* SiMe3(OEt) adsorbed on amorphous SiO2 with 4.1 Si-CH3 per nm², coverage 0.69 per nm², intact: r2SCAN+rVV10 (remark: not checked against measurements; one small patch, and a learned potential made the glass) adsorption energy (negative if bound) -0.58 eV